TiF4* on Al-terminated Al3Ti(110) precovered with 17.1 Al*/nm², supercell area of 1.4 nm² by rev-vdW-DF2 -> shortest bond from adsorbate F to surface Al 1.87 Å, longest Ti-F bond length within the adsorbate 1.97 Å